Simulation summary

formula; space group; case; functional; shortest bond length of C at the dislocation core in the -1 charge state [Å]; Löwdin Q(C), core site, charge state -1 [e]; distance from the dislocation core center to the most stable site, q = -1 [Å]; Voronoi excess volume, before segregation, of its most favourable core site at charge -1 [%]
BAs; F-43m; As-site C in the core of the 90° As-core Shockley partial, Burgers vector 1/6⟨112⟩, line along ⟨110⟩, glide plane (111), core structure: glide set, with the double-period reconstruction, one defect per 13.5 Å of line; r2SCAN; 1.66; -0.32; 4.0; -6.0
GaSb (gallium antimonide); F-43m; C_Sb at the Ga core of the 90° Shockley partial dislocation, Burgers vector 1/6⟨112⟩, line along ⟨110⟩, glide plane (111), core structure: glide set, with the double-period reconstruction, one defect per 17.3 Å of line; r2SCAN; 2.02; -0.72; 4.6; -3.3